First-principles data

reaction AlH2(iPr-amd)* → AlH2* + iPr-amd* on Cu(111), iPr-amd: N,N'-diisopropylacetamidinate | optB88-vdW//rev-vdW-DF2 (remark: the same calculation in rev-vdW-DF2 missed its lab check; only an estimate, as no saddle converged) | activation barrier from the adsorbed reactant: 1.93 eV | energy of the transition state relative to the gas-phase reactant: 0.14 eV
a-SiO2 (4.1 OH/nm²), C atom (in C4H10AlO; bonded to 3 H and Al) of reacted AlMe2(OiPr) (split into C4H10AlO (on O) and CH3 (on Si)), coverage 0.69 × 10¹⁴ cm⁻² | r2SCAN+rVV10 (remark: one small patch, and a learned potential made the glass; the surface is metastable, as it has a lower form; other products may be lower) | bond length C-H: 1.09 Å | bond length C-Al: 1.93 Å | height above the adsorbate-free surface's top heavy atom: 1.4 Å
gaseous CH2CHO⁻, singlet, anion of: vinoxy radical | ωB97X-D3(BJ) | shortest C-H bond length: 1.087 Å | longest C-H bond length: 1.124 Å | C-C distance: 1.379 Å | C-O bond length: 1.265 Å
the gas-phase dissociative ionization e⁻ + PCl2(OEt) → PCl(OEt) + Cl⁺ + 2 e⁻ | CCSD(T)//ωB97X-D3(BJ) (remark: not checked against measurements) | thermochemical threshold energy at 0 K: 16.45 eV
hcp Ru(0001) under a graphene monolayer, in-plane cell area 101 Å² | r2SCAN+rVV10 | mean Ru-C bond length between added atoms and the substrate: 2.45 Å
a free-standing (100) film of 16 cation layers cut from tetragonal (P42/nmc) HfO2, indexed on a 3.6 × 3.6 × 5.2 Å cell, bare | r2SCAN+rVV10 (remark: not checked against measurements) | mean bond length of O bound to 3 cations (at the surface): 2.14 Å | mean Bader charge of O bound to 3 cations (at the surface): -1.31 e
gas-phase H2NCH2CH2NH2 fragmentation yielding NH2CH2CH2 and NH2, parent molecule: ethylenediamine | r2SCAN-D4//ωB97X-D3(BJ) (remark: not checked against measurements) | bond dissociation energy at 0 K: 3.30 eV
β-Ga2O3 (space group C2/m), N on O's site, on the O site with 3 Ga neighbours at a mean 1.91 Å, net spin 1 μB at charge +4 and 0 μB at charge +3 | DD-r2SCAN (remark: it has rearranged away from the named sites; the same atoms are lower as another defect; one charge is never the lowest (negative U); the spin is unsure; such values missed their lab check) | relaxation energy (charge +4, from the geometry of charge +3): 1.84 eV | Huang Rhys factor (charge +4, from the geometry of charge +3): 50 | effective phonon energy (charge +4, along the +4/+3 configuration coordinate): 33 meV | relaxation energy (charge +3, from the geometry of charge +4): 1.75 eV | Huang Rhys factor (charge +3, from the geometry of charge +4): 43 | effective phonon energy (charge +3, along the +4/+3 configuration coordinate): 37 meV
β-Si3N4 (space group P63/m, no. 176), O substituting for N complexed with C substituting for Si, charge +1, on the N site with 3 Si at 1.73 Å, atom: O with 2 Si at 1.64 to 1.65 Å, part of the defect | PBEsol ΔSCF on r2SCAN geometries (remark: such values missed their lab check) | core-level O 1s binding-energy shift (relative to O on N's site at charge +1): -1.91 eV
RuAl intermetallic (space group Pm-3m, no. 221), one Ar atom captured by the Al monovacancy, Ar coordinated by 7 Al and 7 Ru, one Ru displaced from its lattice site onto the Al sublattice | RPBE on rescaled r2SCAN geometries (remark: not checked against measurements; the small cell strains the interstitial, raising its energy; the lone vacancy reconstructs, with one Ru atom moved from its own site to a site of Al) | binding energy of interstitial Ar to the vacancy (positive if they attract, without zero-point energy): 5.57 eV | binding energy of interstitial Ar to the vacancy (positive if they attract, with zero-point energy from r2SCAN): 5.59 eV
a-InGaZnO4 (low density, 5.53 g/cc), O atom (neighbours Ga at 1.77 Å (which has 4 O), Zn at 1.91 Å (4 O), Zn at 1.94 Å (5 O)), quenched sample no. 2, free of defects, convolved with a 1 eV broadening function, energies calibrated on the observed peak of ZnO | r2SCAN with a full core hole (remark: not checked against measurements; a learned potential made the glass) | peak cross-section of the O K-edge absorption (1st of 2 peaks): 1.23 Mb | peak cross-section of the O K-edge absorption (2nd of 2 peaks): 1.00 Mb
gas-phase dissociation Ga(NHMe)⁺ → Ga⁺ + NHMe | ωB97M-V//ωB97X-D3(BJ) (remark: not checked against measurements) | dissociation energy at 0 K: 1.42 eV
amorphous Al2O3 with 7.2 OH per nm², reaction [C2H3O2]* + AlMe3 → Me* + [C2H3O2]AlMe2* (AlMe3 = trimethylaluminium) at a full inhibitor layer of acetic acid (bound by AcOH + OH* → C2H3O2* + H2O; 5.4 per nm²), 1.11 nm² cell, gas at 10 Pa | transition-state theory on rev-vdW-DF2//r2SCAN+rVV10 (remark: not checked against measurements; from a constrained structure, not a true saddle; one patch of a glass that a learned potential made; the reference layer relaxed to a lower form; the slab has a lower form; with estimated vibrations) | log10 of the rate constant of the reaction from the adsorbed state in s⁻¹ (250 °C): -7.9
gaseous Ga(iPr), name: isopropylgallium | ωB97M-V//ωB97X-D3(BJ) (remark: not checked against measurements) | adiabatic ionization energy: 7.04 eV
aqueous [Ru(C3H2O4)(OH)(H2O)3], octahedral, doublet, ligand bound by 2 carboxyl O; ligand, in any protonation state: malonate | B3LYP-D4/C-PCM with no outer waters | shortest bond length from Ru to the ligand's carboxyl O: 1.996 Å | longest bond length from Ru to the ligand's carboxyl O: 2.043 Å | bond length from Ru to hydroxide: 1.928 Å | shortest bond length from Ru to water: 2.112 Å | longest bond length from Ru to water: 2.143 Å
Ge vacancy close to the interface of a Si0.5Ge0.5 epilayer pseudomorphically strained to Si(001), z = 3.5 Å into Si0.5Ge0.5, with z = 0 at interface 1, site surrounded by 2 Ge and 2 Si nearest neighbours | HSE06 (remark: one site in one model; a nearby site is lower; a lower state of another sort isn't counted; this method missed its lab check) | effective correlation energy U (charge -1): 0.10 eV
rhombohedral LaAlO3 (space group R-3c), vacancy of Al next to a vacancy of O, in its lowest form at each charge | HSE06 (remark: rough, as the host's stress is far from linear; not checked against measurements) | change in formation energy at a hydrostatic volume change of -1.5% (charge -1, Fermi level at the valence band top): 65 meV | change in formation energy at a hydrostatic volume change of +1.5% (charge -1, Fermi level at the valence band top): -84 meV | change in formation energy at +2% biaxial strain in the (001) plane (charge -1, Fermi level at the valence band top): -368 meV | change in formation energy at -1% strain under uniaxial stress along [100] in the most favourable orientation (charge -1, Fermi level at the valence band top): -94 meV | change in formation energy at +1% strain under uniaxial stress along [100] in the most favourable orientation (charge -1, Fermi level at the valence band top): -84 meV
wurtzite Al0.67Sc0.33N with Hf on 2.08% of the cation sites and C on 2.08% of the anion sites, stress-free, one quasi-random Al31Sc16HfCN47 cell | r2SCAN (remark: the same calculation in r2SCAN+rVV10 missed its lab check) | electromechanical coupling kt²: 22.0 %
otherwise hydrogen-terminated Si(001) 2x1 surface, reaction CH3* + H* → CH4(g) (recombinative desorption) at neighbouring atoms of two dimers in one row (Si-CH3 and Si-H), lateral cell area of 2.36 nm² | transition-state theory on RPBE//r2SCAN+rVV10 (remark: r2SCAN+rVV10 missed its lab check on barriers; a state with two lone dangling bonds may have a lower, spin-polarized form) | log10 of the rate constant of crossing the barrier in s⁻¹ (400 °C): -8.0 | log10 of the rate constant of crossing the barrier in s⁻¹ (600 °C): -3.1 | log10 of the rate constant of crossing the barrier in s⁻¹ (800 °C): 0.0 | log10 of the rate constant of crossing the barrier in s⁻¹ (1000 °C): 2.1
dissociation of adsorbed CH3Cl into adsorbed CH3 and Cl on Co(0001) | harmonic transition-state theory on RPBE//rev-vdW-DF2 | log10 of the backward rate constant in s⁻¹ (300 °C, per site at unit coverages): -0.9 | log10 of the reaction probability per collision from the gas (300 °C): -7.1
gaseous ZnH(NHtBu)⁺, doublet, cation of: (tert-butylamido)hydridozinc | ωB97X-D3(BJ) | Zn-H distance (center to ligand): 1.508 Å | Zn-N distance: 1.944 Å | H-Zn-N angle: 180 degrees
amorphous In-Zn-O with In:Zn = 5:1, O atom (bonded to 4 In at 2.11 to 2.41 Å), melt-quench model no. 1, without defects | LAK on r2SCAN geometries (remark: such values missed their lab check; a learned potential made the glass) | quadrupole coupling C_Q of ¹⁷O: 2.68 MHz
Ni/Si-terminated NiSi(010) with one Si atom in the outermost plane replaced by Ge, lattice parameters b < a < c | rev-vdW-DF2 | height of Ge above the clean surface's top atoms: 0.27 Å | displacement of Ge from the lattice site: 0.29 Å | distance from Ge to the nearest Ni: 2.39 Å | distance from Ge to the nearest Si: 2.77 Å | Bader charge of Ge: 0.14 e | largest displacement of a host atom: 0.05 Å
gaseous CHF2CF2CH2F, name: 1,1,2,2,3-pentafluoropropane | CCSD(T)//ωB97X-D3(BJ) (remark: not checked against measurements; not a one-electron transition, so may not be a spectrum's first strong band; the ion is at best metastable) | anion vertical detachment energy (the anion is in loosely held pieces): 5.09 eV
polar Pca2₁ Hf0.5Zr0.5O2 with cation-site fractions of 3.12% Al and 3.12% Ta, stress-free, Hf15Zr15AlTaO64 SQS supercell, one configuration | r2SCAN (remark: not checked against measurements) | mean optical permittivity: 4.86
the reaction Ti(NH3)Br2* → Ti(HBr)(NH2)Br* on N/Ti-terminated TiN(100) | optB88-vdW//rev-vdW-DF2 (remark: the same calculation in rev-vdW-DF2 missed its lab check) | activation barrier from the adsorbed reactant: 1.70 eV
the reaction Mo((CH3)3CN)2* + O* → Mo(CH3C(CH2)(CH3)N)((CH3)3CN)* + OH* on Mo(321) | rev-vdW-DF2 (remark: this method puts whole depositions too far uphill) | reaction energy (each species adsorbed separately): -0.23 eV
one Au atom on free-standing graphene with a divacancy whose 4 rim atoms each carry one H, where it lands | r2SCAN+rVV10 | Bader charge of Au: -0.08 e | Hirshfeld moment of Au: 0.39 μB | net spin moment: 1 μB | shortest Au-C distance: 2.12 Å
(100)-oriented Si0.5Ge0.5 (2×1 reconstruction, starting termination of one H per dimer atom, subsequent HCl uptake of 4.9 nm⁻²), recoil ejection of Cl from the surface, momentum imparted along the outward normal to the topmost atom, Cl, held to the surface by 1 Cl-Si bond, 1.22 nm² surface cell at 0 K | PBEsol on r2SCAN geometries (remark: not checked against measurements) | frozen-atom removal energy (to take neutral Cl far away with every atom frozen): 4.70 eV
an extra Na atom in amorphous Al3O3N, charge +1, Fermi level at mid-gap, mean over cells' lowest sites | r2SCAN (remark: not checked against measurements; a learned potential made the glass; the glass settled further in some cells) | solution energy (against bulk Na): -0.95 eV | solution energy (against a free Na atom): -2.03 eV
the aqueous cleavage of the Si-Si bond of Si(SiH3)(SnH3)(OH)-SiH3 (a cluster model of SiGeSn) by HF, 3 further explicit waters, etchant at 1 mol/L, associative path | PBE0-D3(BJ)/SMD//B3LYP-D4 (remark: this method missed its lab check; the change with temperature is unreliable; a structure keeps a stray imaginary mode) | log10 of the Eyring rate per bond in s⁻¹ (80 °C, 1 mol/L of etchant): -3.1
single Ga atom on freestanding monolayer 1H-MoS2 with one Mo and its six coordinating S atoms removed | HSE06+rVV10 on r2SCAN+rVV10 geometries (remark: the same calculation in r2SCAN+rVV10 missed its lab check; the empty opening is metastable) | binding energy (at its deepest site, against the free atom, positive if bound): 6.33 eV | energy relative to an adatom on the pristine sheet (at its deepest site): -4.83 eV